First-principles data

| crystal | system | functional | remark | ΔE_v relative to wurtzite (anion alignment) [eV] | conduction band minimum relative to that of the wurtzite phase, anion-aligned [eV] |
|---|---|---|---|---|---|
| Mg/Ge co-doped zinc-blende GaN (25% Mg and 25% Ge, as fractions of cation sites) | fully relaxed Ga₂₄Mg₁₂Ge₁₂N₄₈ supercell, one special quasi-random structure | HSE06 on r²SCAN+rVV10 geometries | not checked against measurements | -0.07 | -0.06 |
| layered hexagonal (held flat) AlN with Mg on 6.25% of the cation sites and compensating vacancies on 2.08% of the N sites | stress-free, one quasi-random Al45Mg3N47 cell | HSE06 on r²SCAN+rVV10 geometries | not checked against measurements | 0.94 | 0.45 |
| Sr/Hf co-substituted GaN in the layered hexagonal phase, kept flat, with cation-site fractions of 4.17% and 4.17%, respectively | fully relaxed Ga₄₄Sr₂Hf₂N₄₈ supercell, one special quasi-random structure | HSE06 on r²SCAN+rVV10 geometries | not checked against measurements | 0.32 | -0.05 |
| rock salt AlN with Be on 8.33% of the cation sites and Hf on 8.33% of the cation sites | stress-free, one quasi-random Al40Be4Hf4N48 cell | HSE06 on r²SCAN+rVV10 geometries | not checked against measurements | 0.60 | 0.08 |